Simulation summary

Task: estimate the PBEsol on rescaled r2SCAN geometries result for cleavage through a sheet of Ru on Co sites in the (111) plane of CoSi2 (Fm-3m) (fluorite-type structure, 2.05 Ru per nm² or 1 per 4 primitive cells of the plane, neutral cell, cut between atomic planes 1.53 Å apart, with Si outermost on both sides) (remark: not checked against measurements).
Answer: change in the work of rigid separation from the pure host value, per ruthenium atom -0.36 eV, maximum traction under rigid separation (estimated at the r2SCAN peak-traction opening) 28.0 GPa and relative change in cohesive strength vs. the pure crystal (estimated at the r2SCAN peak-stress separation) -3.9 %